Computed values

| compound | space group | case | theory | calculated band gap [eV] |
|---|---|---|---|---|
| Cu2AgFrSe2 | C2/m, monoclinic | -2% isotropic strain within the (010) plane | TM | 1.47 |